First-principles data

Crystal, Space group, System, Method, Defect formation enthalpy ΔH_f [eV]
intermetallic SrAl4, I4/mmm, "neutral Al vacancy (5-fold site), supercell of 45 atoms, under aluminum-rich conditions", PET-OMat-S (machine-learned potential), 1.00
PtNi3Al4, P4/mmm, "neutral Pt-on-Al antisite (13-fold site), 32-atom cell, from the pure elements", PBEsol, 0.82